Computed values

HSE06 predicts that AuBr2ClNa2Rb2 (space group P2/m, #10) has a theoretical smallest direct gap of 3.025 eV. r²SCAN+rVV10 gives Ga2RuIr (space group Fm-3m) a density of states within about 0.2 eV of the Fermi level of 0.268 states/eV per atom. MACE-MPA-0 (machine-learned potential) predicts that intermetallic Fe2Pd3Pt3 (space group Fmmm, #69) has a formation energy of -0.2 eV per atom. SevenNet-0 (machine-learned potential) predicts that GePt3Si2Ti3 (space group Imm2, #44) has a lowest optical phonon at the zone centre (negative if imaginary) of 51.11 cm⁻¹. r²SCAN gives Ga5InP2Sb4 (space group P3m1, #156) (biaxial ε∥ = -1.5%, (0001) plane) an energy relative to the unstrained cell of 5.355 meV/atom and a mean in-plane stress, positive in tension of -2.105 GPa. GGA-PBEsol gives SbSeU (space group P4/nmm, #129) a density of states within about 0.2 eV of the Fermi level of 2.083 states/eV per atom, a spin polarisation near the Fermi level of 83.36 %, a shear modulus (Hill average) of 39.79 GPa, a Young's modulus (Hill average) of 102.7 GPa, an elastic constant C11 of 129.8 GPa and an elastic constant C12 of 109.4 GPa. AM05 predicts that Sn4Ge4SeSTe6 (space group P-1) has a theoretical smallest direct gap of 0.164 eV. r²SCAN+D3(BJ) gives SiCl2F3I (space group Cmce) an electron effective mass of 1.74 electron masses.